First-principles data

1. Al3Ni2Tm [#191], (11-20)-oriented surface, Tm3Ni2Al termination above 2 Al: r2SCAN work function 3.58 eV
2. (011) gamma-YDS surface [P2<sub>1</sub>/c], top layer YO, then O: r2SCAN outer atoms move out from slab middle (Y) -0.20 Å, outer atoms move out from slab middle (O) 0.11 Å
3. (100) pre-perovskite lead titanium oxide surface, top layer Pb (out of PbO), then O, O, O (out of PbO) and PbTi: r2SCAN tensile surface stress averaged over directions 0.5 N/m
4. 2H-molybdenum(IV) sulfide, nearest-neighbor Cl<sub>S</sub>–V<sub>Mo</sub> pair: HSE06 binding energy (positive if they attract) (Cl_S(+1) + v_Mo(-1) → Cl_S–v_Mo(0)) 1.72 eV, binding energy (positive if they attract) (Cl_S(+1) + v_Mo(-2) → Cl_S–v_Mo(-1)) 2.17 eV, binding energy (positive if they attract) (Cl_S(0) + v_Mo(-2) → Cl_S–v_Mo(-2)) 2.14 eV
5. Bi<sub>10</sub>Mo<sub>3</sub>O<sub>24</sub> [C2], O<sub>i</sub>: HSE06 (remark: further charges may be stable) transition level above valence band (0/-2) 1.17 eV, transition level below conduction band (0/-2) 2.65 eV
6. zinc-blende ZnS, migration of the Li<sub>Zn</sub>–V<sub>Zn</sub> pair, -3 charge state: RPA+ on HSE06's orbitals (remark: The guest and the vacancy have formal charges of one sign, so they may repel, and be kept together only by the definition; this method missed its lab check) migration barrier (in all three dimensions) 1.15 eV
7. (01-12) ilmenite-type calcium tin oxide surface, top layer O, then O and Ca, from the bulk band edges: HSE06 electron affinity 2.09 eV
8. nickel titanium oxide (NiTiO<sub>3</sub>) [R3c], (11-20) surface, top layer O, then O and O, from the bulk band edges: HSE06 electron affinity 3.30 eV